Computed values

formula  space group  theory  theoretical E$_{gap}$ [eV]
Bi1 Sb1 Se1 Te2  No. 10  r²SCAN0  1.08